We ran DFT-PBEsol on Ag2Mg5Zn5 (Pm) and found that its mean interatomic distance between silver and its 12 nearest neighbouring atoms is 2.844 Å.
We ran DFT-r2SCAN on Ag2Au (C2/c) and found that its mean interatomic distance between silver and its 12 nearest neighbouring atoms is 2.906 Å.